{"formula": "cubic InAu2", "sg": "Fd-3m, no. 227", "xc": "PBEsol", "V/N [Å³/atom]": 19.8}
{"formula": "tetragonal CsKO", "sg": "P4/nmm, no. 129", "xc": "r2SCAN", "V/N [Å³/atom]": 27.8}